{"formula": "butanal adsorbed on amorphous SiO2 with 4.1 F per nm²", "case": "associative (non-dissociative) adsorption at 0.69 nm⁻²", "xc": "rev-vdW-DF2//r2SCAN+rVV10", "remark": "not checked against measurements; one small patch, and a learned potential made the glass; the surface is metastable, as it has a lower form; at best metastable, as a reacted form is lower in r2SCAN+rVV10", "adsorption energy (negative if bound) [eV]": -0.58}